Calculated properties

crystal; functional; remark; bond strength as the dissociation enthalpy at T = 298 K [kJ mol⁻¹]
gas-phase reaction Si(NMe2)(OMe)3 → Si(NMe2)(OMe)2 + OMe; r²SCAN-D4//PBE0-D3(BJ); not checked against measurements; 472.9
gas-phase reaction GeCl(NMe2)3 → Ge(NMe2)3 + Cl; ωB97M(2)//PBE0-D3(BJ); -; 415.5